DFT results

We ran ωB97M-V//ωB97X-D3(BJ) on gaseous SeH(OSiMe3) (name: hydrido(trimethylsiloxo)selenium) and found that its Se 4p character of the orbital vacated on vertical ionization is 83 %, its O 2p character of the orbital vacated on vertical ionization is 14 % and its root-mean-square radius of the orbital emptied on vertical ionisation is 1.5 angstrom.